crystal; symmetry; case; functional; remark; result; observed
InLi2Y2; P4/mbm, No. 127; -; DFT (PBEsol); -; "C11 42.12 GPa; C12 48.22 GPa; C13 28.50 GPa; C33 68.24 GPa; C44 18.96 GPa"; -
AuCoRu6; Pm-3, No. 200; -; PBEsol+DMFT; -; calculated band gap 0.00 eV; -
CuUSb2; P4/nmm, No. 129; -; r2SCAN meta-GGA; -; "density of states within about 0.2 eV of the Fermi energy 0.876 states/eV per atom; spin polarization around the Fermi energy 81.80 %; largest on-site spin moment 2.461 μ_B"; -
ordered Sc2S0.5Se2.5; C2/m, No. 12; +0.8% uniaxial strain along [100]; r2SCAN meta-GGA; -; cell volume per atom 24.0 Å³ per atom; -
Ag3CdLaSi2; Amm2, No. 38; on the lattice of LaCuAg3Si2; vdW-DF-C09; doubtful: the k-mesh, or the interpolation on it, may be too coarse; density of states within about 0.2 eV of the Fermi energy 0.311 states/eV per atom; -
AgTbS2; R-3m, No. 166; -; PBEsol+U+SOC; -; "largest on-site spin moment 5.840 μ_B; largest absolute orbital contribution to an atom's magnetic moment 1.455 μ_B"; -
AgCo; R-3m, No. 166; +1.6% biaxial strain in the (0001) plane, other dimensions held; HSE06 hybrid DFT; doubtful: the cells may be in different spin or electronic states, so their differences needn't come from the stated change; magnetic moment 0.97 Bohr magnetons per atom; -
Y2P; P4/nmm, No. 129; -; PET-MAD-S 1.6 (machine-learned potential); -; E_f -1.09 eV/atom; -
Zn3Mg3S2Se4; P3m1, No. 156; -; TASK; -; calculated band gap 3.51 eV; -
Sn2Ir; Fm-3m, No. 225; -; HSE06 hybrid DFT; -; E_f -0.38 eV/atom; -
ordered Cd0.5Zn0.5S0.5Se0.5; R3m, No. 160; -; PET-OMat-S (machine-learned potential); -; E_f -0.67 eV/atom; -
Mn3N2; I4/mmm, No. 139; +1.5% uniaxial strain along [001]; DFT (PBEsol); not the ground state; "length of lattice vector a 2.785 angstrom; unit cell dimension c 12.04 angstrom; calculated density 6.859 g/cc; mean nearest-neighbor separation 1.919 angstrom; shortest Mn nearest-neighbour distance 1.877 angstrom; maximum first-shell bond length around manganese 1.990 angstrom"; unstrained Mn3N2 (tetragonal, I4/mmm): a = 2.974, c = 12.126 Å